formula; symmetry; system; functional; remark; result
C₂CuF₆O₆S₂; P1̄, No. 2; -; HSE06+D3(BJ); -; magnetic moment 0.06 μB per atom
As₂Cu₂LaSr; P3̄m1, No. 164; -; DFT-PBEsol; -; "elastic constant C33 110.9 GPa; elastic constant C44 45.74 GPa; Poisson's ratio (Hill average) 0.235; longitudinal speed of sound in a polycrystal 4.704 km/s; transverse speed of sound in a polycrystal 2.768 km/s; elastic Debye temperature 330.1 K"
CuIn₅; I4/mcm, No. 140; Fe-for-Cu substitution, substituted fraction x = 1/4; hybrid DFT (HSE06); doubtful: it includes the strain energy of another functional's geometry; substitution energy 0.52 eV
S₇SeSn₃Ti; R3m, No. 160; -; SCAN+rVV10; -; "theoretical widest gap near the Fermi level 0.679 eV; theoretical gap between filled and empty levels 0.679 eV"
Ba₄BiOP; I4mm, No. 107; neutral missing P atom, 35-atom supercell, referenced to the pure elements; DFT (r2SCAN); -; formation energy 3.67 eV
Cu₃Mg₄Rh; P4/mmm, No. 123; -; vdW-DF2; -; density of states within about 0.4 eV of the Fermi level 0.391 states/eV per atom
Al₂Fe₈Si; C2/m, No. 12; (001) facet, 15.8 Å thick layer; N12; doubtful: it includes the strain energy of another functional's geometry; surface energy 2.98 J/m²
tetragonal SrHfO3; I4/mcm; Mg substituting for Hf, 1 in 8; TM; doubtful: it includes the strain energy of another functional's geometry; substitution energy 7.68 eV